DFT results

NH$_{2}$/NH$_{3}$-terminated AlN(0001) (3:1, one ligand on every top Al) after HCl adsorption at 1.0 nm⁻² (1.00 nm² cell) was studied in r2SCAN+rVV10 (remark: a rebuilt layer, which a real surface needn't reach; from a provisional projection; the polar slab has an unscreened field), where its mean ICOHP of the intact back bonds to Al before the modification (surface N bonded to 1 H of the added atoms) equals -5.74 eV and its mean ICOHP of the intact back bonds to Al after the modification (surface N bonded to 1 H of the added atoms) equals -5.60 eV.